DFT results

- tetragonal LaYSn₂ [P4/mmm]: GGA-PBEsol Drude plasma energy (mean over directions) 3.346 eV, Drude plasma energy (in the basal plane) 3.026 eV, Drude plasma energy (along c) 3.909 eV, resistivity times mean free path, ρλ (mean over directions) 18.26 10⁻¹⁶ Ω m², resistivity times mean free path, ρλ (in the basal plane) 22.74 10⁻¹⁶ Ω m², resistivity times mean free path, ρλ (along c) 13.10 10⁻¹⁶ Ω m²
- monoclinic Au₂Cu₂In [C2/m]: r²SCAN (remark: doubtful) Drude plasma energy (mean over directions) 8.237 eV
- tetragonal TaNiRhZn [I-4m2]: GGA-PBEsol (remark: doubtful) Drude plasma energy (mean over directions) 1.590 eV, Drude plasma energy (in the basal plane) 1.772 eV, resistivity times mean free path, ρλ (mean over directions) 65.38 10⁻¹⁶ Ω m², resistivity times mean free path, ρλ (in the basal plane) 58.25 10⁻¹⁶ Ω m²
- trigonal In₂GaAs₂Sb [P-3m1], shear strain of +1.12% between the [0001] and [1-100] directions: GGA-PBEsol (remark: doubtful: differences from other cells or methods may come from unequal k-meshes, smearings or other settings) Drude plasma energy (mean over directions) 6.162 eV, resistivity times mean free path, ρλ (mean over directions) 12.73 10⁻¹⁶ Ω m²
- orthorhombic BaZn₂Ge₂ [Fmmm]: r²SCAN (remark: doubtful) Drude plasma energy (mean over directions) 3.312 eV
- IrAg3 [Pm-3m]: GGA-PBEsol Drude plasma energy (mean over directions) 5.594 eV, resistivity times mean free path, ρλ (mean over directions) 8.602 10⁻¹⁶ Ω m²
- D022 NbGa₃, uniaxial [001] strain of +1.6%, laterally clamped: GGA-PBEsol (remark: doubtful) Drude plasma energy (mean over directions) 2.317 eV, Drude plasma energy (along c) 2.460 eV
- WRhCu4 [F-43m]: GGA-PBEsol Drude plasma energy (mean over directions) 3.698 eV, resistivity times mean free path, ρλ (mean over directions) 11.25 10⁻¹⁶ Ω m², Poisson's ratio (Hill average) 0.315, longitudinal speed of sound in a polycrystal 5.457 km/s, transverse speed of sound in a polycrystal 2.836 km/s, elastic Debye temperature 411.1 K
- hexagonal BaPtZn [P6₃/mmc]: GGA-PBEsol Drude plasma energy (mean over directions) 4.040 eV, Drude plasma energy (in the basal plane) 4.310 eV, Drude plasma energy (along c) 3.438 eV, resistivity times mean free path, ρλ (mean over directions) 21.41 10⁻¹⁶ Ω m², resistivity times mean free path, ρλ (in the basal plane) 19.20 10⁻¹⁶ Ω m², resistivity times mean free path, ρλ (along c) 27.78 10⁻¹⁶ Ω m²
- tetragonal TiIr₂In [I4/mmm]: GGA-PBEsol (remark: doubtful) Drude plasma energy (mean over directions) 4.987 eV, Drude plasma energy (in the basal plane) 2.489 eV, resistivity times mean free path, ρλ (mean over directions) 14.56 10⁻¹⁶ Ω m², resistivity times mean free path, ρλ (in the basal plane) 56.66 10⁻¹⁶ Ω m²
- tetragonal BaSr₂CaZn [P4/mmm]: GGA-PBEsol (remark: doubtful) Drude plasma energy (mean over directions) 2.265 eV, resistivity times mean free path, ρλ (mean over directions) 27.52 10⁻¹⁶ Ω m²
- trigonal GaBNSb [P3m1], (0001) plane strained biaxially by +2.4%: GGA-PBEsol (remark: doubtful) Drude plasma energy (mean over directions) 2.698 eV, Drude plasma energy (in the basal plane) 3.039 eV, resistivity times mean free path, ρλ (along c) 78.23 10⁻¹⁶ Ω m²
- tetragonal Mg₄IrCu [I422]: r²SCAN (remark: doubtful) Drude plasma energy (mean over directions) 2.565 eV, Drude plasma energy (in the basal plane) 2.525 eV
- tetragonal LaZrSi [P4/nmm]: GGA-PBEsol Drude plasma energy (mean over directions) 2.927 eV, Drude plasma energy (in the basal plane) 3.158 eV, Drude plasma energy (along c) 2.398 eV, resistivity times mean free path, ρλ (mean over directions) 15.01 10⁻¹⁶ Ω m², resistivity times mean free path, ρλ (in the basal plane) 12.86 10⁻¹⁶ Ω m², resistivity times mean free path, ρλ (along c) 22.54 10⁻¹⁶ Ω m²
- hexagonal Sr₂Si₃Al [P-6m2]: r²SCAN Drude plasma energy (mean over directions) 4.635 eV, Drude plasma energy (in the basal plane) 5.341 eV, Drude plasma energy (along c) 2.718 eV, resistivity times mean free path, ρλ (mean over directions) 16.59 10⁻¹⁶ Ω m², resistivity times mean free path, ρλ (in the basal plane) 12.82 10⁻¹⁶ Ω m², resistivity times mean free path, ρλ (along c) 40.27 10⁻¹⁶ Ω m²
- tetragonal InNi₂Si₂ [I4/mmm]: GGA-PBEsol Drude plasma energy (mean over directions) 6.460 eV, Drude plasma energy (in the basal plane) 6.508 eV, Drude plasma energy (along c) 6.364 eV, resistivity times mean free path, ρλ (mean over directions) 8.491 10⁻¹⁶ Ω m², resistivity times mean free path, ρλ (in the basal plane) 8.273 10⁻¹⁶ Ω m², resistivity times mean free path, ρλ (along c) 8.962 10⁻¹⁶ Ω m²